When the band of the Si-O stretch of OH bonded to Hf and Si (mixed with the torsion of OH bonded to Si; 2 modes per cell) at the reacting site before the step Hf-O-H* + SiH(NMe2)3 → Hf-O-SiH(NMe2)2* + HNMe2 (earlier: HfCl4 binds at O-H and loses Cl as HCl, then H2O replaces the grafted group's Cl with OH, releasing HCl (three times)) on hydroxylated α-cristobalite SiO₂(101) (single silanols, 4.9 OH/nm²) (supercell cross-section 1.6 nm²) is calculated with rev-vdW-DF2 (remark: not checked against measurements), the per-cell infrared absorption intensity for light polarized normal to the surface is 29 km/mol.